Task: estimate the rev-vdW-DF2 result for SiHCl$_{2}$ adsorbed on the Si-terminated TiSi(210) surface (b < c < a) (remark: this method missed its lab check).
Answer: formation energy (against HCl(g), SiH4(g) and H2(g)) -3.04 eV

Task: estimate the optB88-vdW//rev-vdW-DF2 result for cyclo-C(CHC)CH(O)CCHCHCH_ads at the Ru(10-15) surface (remark: the same calculation in rev-vdW-DF2 missed its lab check).
Answer: formation energy (against CH4(g), H2O(g) and H2(g)) 7.50 eV

Q: What does rev-vdW-DF2 give for SiCl2I adsorbed on Si-terminated Mo3Si(110) (remark: this method missed its lab check)?
A: The formation energy (against HCl(g), SiH4(g), HI(g) and H2(g)) is -4.01 eV.

Task: estimate the DD-PBE0 result for one Cl atom replacing one O atom in a-InGaZnO$_{4}$ (at an O site originally bonded to In at 2.06 Å, Zn at 2.16 Å, In at 2.21 Å, In at 2.24 Å, Fermi level at the conduction band minimum, against ½Cl2 and ½O2) (remark: a learned potential made the glass; not checked against measurements; one site in one model; the ion has left its site, so it's more like an interstitial near a neutral vacancy; includes a lasting rearrangement of the glass).
Answer: formation energy (charge -1) 2.25 eV

Task: estimate the HISS result for Cl on O's site in amorphous In-Ga-Zn oxide (In:Ga:Zn = 2:1:1) (at an O site originally bonded to Ga at 1.84 Å, Zn at 1.86 Å, In at 2.14 Å, Fermi level at the conduction band minimum, against ½Cl2 and ½O2) (remark: a learned potential made the glass; not checked against measurements; one site in one model; includes a lasting rearrangement of the glass).
Answer: formation energy (charge +1) 1.34 eV

Q: What does HISS give for an O vacancy near the interface of amorphous SiO2 on amorphous InGaZnO4 (model 2) (0.5 Å into the amorphous InGaZnO4 from interface 2, at a site bonded to 2 In + 1 Si, Fermi level at the VBM of amorphous InGaZnO4, against O2 molecules) (remark: one site in one model; the defect moves or rebonds away from this site; not converged with the cell's size; a lower structure may be missing; not checked against measurements)?
A: The formation energy (charge +2) is -2.11 eV.

Task: estimate the optB88-vdW//rev-vdW-DF2 result for CH2CC adsorbed on Ni/Si-terminated NiSi(111) (remark: the same calculation in rev-vdW-DF2 missed its lab check).
Answer: formation energy (against CH4(g) and H2(g)) 3.76 eV

Q: What does rev-vdW-DF2 give for surface-bound OH on (10-11)-oriented hexagonal MoSi$_{2}$ with silicon termination (remark: this method missed its lab check)?
A: The formation energy (against H2O(g) and H2(g)) is -1.15 eV.

Task: estimate the optB88-vdW//rev-vdW-DF2 result for H adsorbed on the Ir(111) surface with 2.5 preadsorbed EtCp ligands per nm² (supercell area of 1.61 nm²) (remark: the same calculation in rev-vdW-DF2 missed its lab check on clean surfaces).
Answer: formation energy (against H2(g)) -0.38 eV

Q: What does RPBE//rev-vdW-DF2 give for HfCl adsorbed on the Si-terminated HfSi(210) surface (b < c < a) (remark: the same calculation in rev-vdW-DF2 missed its lab check)?
A: The formation energy (against Hf(s), HCl(g) and H2(g)) is -0.88 eV.

Task: estimate the DFT (r2SCAN) result for an N vacancy near the interface of pseudomorphic Al0.25Ga0.75N on GaN(0001) (1.6 Å into the GaN from interface 1, the Ga face, (0001), of GaN against Al0.25Ga0.75N, at a site bonded to 4 Ga, Fermi level at the VBM of GaN, against N2 molecules) (remark: one site in one model; not checked against measurements).
Answer: formation energy (charge +3) 2.04 eV, formation energy (charge +2) 1.95 eV, formation energy (charge +1) 1.83 eV, formation energy (charge 0) 4.24 eV and formation energy (charge -1) 6.81 eV

Q: What does rev-vdW-DF2 give for CH$_{3}$C(CH)O* on Mo(321) (remark: this method missed its lab check)?
A: The formation energy (against CH4(g), H2O(g) and H2(g)) is 1.04 eV.

Q: What does DD-PBE0 give for interstitial O in amorphous Ga-Zn oxide (Ga:Zn = 1:5) (at a site where it rests at charge 0 as a peroxide ion, with O bonded to Zn at 1.90 Å, Zn at 1.97 Å, and O bonded to Zn at 2.07 Å, Zn at 2.08 Å, Fermi level at the conduction band minimum, against ½O2) (remark: a learned potential made the glass; not checked against measurements, and a related check on crystals missed; one site in one model)?
A: The formation energy (charge 0) is 0.82 eV and the formation energy (charge -2) is -2.34 eV.

Q: What does hybrid DFT (HSE06) give for extra O atom at an interstitial site near the amorphous HfO$_{2}$/amorphous SiO$_{2}$ interface (1.8 Å into the amorphous HfO2 from interface 2, bonded to 4 Hf at charge +2, bonded to 2 Hf + 1 Si at charge -2, Fermi level at the VBM of amorphous HfO2, against O2 molecules) (remark: one site in one model; includes a wider rearrangement of the stack; the defect moves or rebonds away from this site; not converged with the cell's size; its depth differs with its charge; not checked against measurements)?
A: The formation energy (charge -2) is 3.93 eV.

Task: estimate the DD-PBE0 result for interstitial H in amorphous In-Ga-Zn oxide (In:Ga:Zn = 5:1:6) (mean over sites, Fermi level at the conduction band minimum, against ½H2) (remark: a learned potential made the glass; not checked against measurements).
Answer: formation energy (charge +1) -0.61 eV and formation energy (charge -1, counting only the hydride at -1) 0.87 eV

Q: What does DFT (r2SCAN) give for interstitial-type Si defect near the boundary of a SiO$_{2}$ layer on Si$_{3}$N$_{4}$ (6.6 Å into the amorphous Si3N4 from interface 2, bonded to 4 N at charge +4, bonded to 1 H + 2 N + 1 Si at charge -2, Fermi level at the VBM of amorphous Si3N4, against Si) (remark: one site in one model; the defect moves or rebonds away from this site; not converged with the cell's size; not checked against measurements)?
A: The formation energy (charge +3) is -2.38 eV and the formation energy (charge +2) is -2.45 eV.

Task: estimate the optB88-vdW//rev-vdW-DF2 result for SiCl2CH3 adsorbed on Si-terminated CoSi2(111) (remark: the same calculation in rev-vdW-DF2 missed its lab check).
Answer: formation energy (against CH4(g), SiH4(g), HCl(g) and H2(g)) -2.53 eV

Task: estimate the DFT (r2SCAN) result for the O-site N dopant in amorphous InGaZnO (In/Ga/Zn = 1/4/1) (at an O site with original bond lengths of 1.82 and 1.83 Å (Ga–O) and 2.02 Å (Zn–O), E$_{F}$ at the CBM, relative to ½N$_{2}$ and ½O$_{2}$) (remark: a learned potential made the glass; not checked against measurements, and a related check on crystals missed; a single hole may be bound too weakly; one site in one model).
Answer: formation energy (charge 0) 4.22 eV

Q: What does DFT (r2SCAN) give for Cl-doped amorphous In-Zn-O (one Cl_O, In:Zn = 1:1) (in place of an O atom that had three In neighbors at 2.08, 2.12 and 2.15 Å, Fermi level at the bottom of the conduction band, with 1/2 Cl$_{2}$ and 1/2 O$_{2}$ as references) (remark: a learned potential made the glass; not checked against measurements; one site in one model; may include the glass's own relaxation; includes a lasting rearrangement of the glass)?
A: The formation energy (charge +1) is 1.04 eV.

Task: estimate the DFT (r2SCAN) result for the O-site Cl dopant in amorphous InGaZnO (In/Ga/Zn = 1/3/6) (Fermi level at the conduction band edge, reference states ½Cl$_{2}$ and ½O$_{2}$, oxygen site with original nearest neighbors Ga (1.83 Å) and Zn (1.94, 1.94, 2.40 Å)) (remark: a learned potential made the glass; not checked against measurements; one site in one model).
Answer: formation energy (charge +1) 2.02 eV

Task: estimate the rev-vdW-DF2 result for SiF$_{2}$I on a C54 TiSi$_{2}$(131) surface terminated by both Si and Ti atoms (indexed with a < b < c) (remark: this method missed its lab check).
Answer: formation energy (against HF(g), SiH4(g), HI(g) and H2(g)) -5.24 eV

Task: estimate the rev-vdW-DF2 result for Ti(CH3CH(CH3)O) adsorbed on Al-terminated γ-TiAl(110) (remark: this method missed its lab check).
Answer: formation energy (against Ti(s), CH4(g), H2O(g) and H2(g)) 0.56 eV

Q: What does hybrid DFT (HSE06) give for interstitial oxygen in amorphous indium gallium oxide (In:Ga = 3:1) (peroxide dumbbell when relaxed at charge 0, O–Ga 2.04 Å and O–In 2.14 Å at one end, O–In 2.16/2.32/2.40 Å at the other, ε$_{F}$ at CBM, vs. ½O$_{2}$) (remark: a learned potential made the glass; not checked against measurements, and a related check on crystals missed; a single hole may be bound too weakly; one site in one model)?
A: The formation energy (charge -1) is 1.03 eV.

Task: estimate the DFT (r2SCAN) result for oxygen interstitial (O_i) in a-In-Ga-Zn-O with In:Ga:Zn = 4:1:1 (mean across sites, E$_{F}$ at CBM, reservoir ½O$_{2}$) (remark: a learned potential made the glass; not checked against measurements, and a related check on crystals missed).
Answer: formation energy (charge 0) 0.59 eV and formation energy (charge -2) -0.51 eV